Calculated properties

Crystal  System  Functional  Remark  ¹¹⁵In isotropic hyperfine constant [MHz]  Axial component of the ¹¹⁵In hyperfine tensor, (A∥ − a_iso)/2 [MHz]
c-In₂O₃  indium vacancy defect (Vac_In), charge +2, spin 3/2, on the In site with 6 O at a mean 2.19 Å, about C2 symmetry, nucleus: In with 6 O at 2.15 to 2.24 Å, 4.79 Å from the atom with the most spin  r2SCAN on HSE06 geometries  a lower, rearranged state exists; the state is in doubt; the ground state is unsure; the isotropic part lacks core polarization  -9.20  -0.17